First-principles data

rev-vdW-DF2 run on a bilayer of MoSiGeN4 (N-Si-N-Mo-N-Ge-N from the bottom) on MoSi2N4 in AbBcBbA CaAbAaC stacking, sites lettered from the bottom, anions in capitals, strained to a common lattice (remark: not checked against measurements) finished: relative energy with respect to AbBcBbA BcCaCcB stacking = 0.03 meV per unit cell, interlayer distance between facing atomic planes = 2.991 Å, ΔV (top vacuum − bottom vacuum) = -722.9 mV, in-plane rigid-layer mode frequency = 17.2 1/cm, layer-breathing phonon frequency with the layers treated as rigid = 31.1 1/cm